YHBrI (space group R3m, No. 160)
functional: PET-OMat-S+D3(BJ) (machine-learned potential)
lowest optical phonon frequency at Γ (imaginary shown as negative): 87.70 cm^-1

V3Fe2 (space group P4/mmm)
functional: GGA-PBEsol
lowest optical phonon frequency at Γ (imaginary shown as negative): 70.79 cm^-1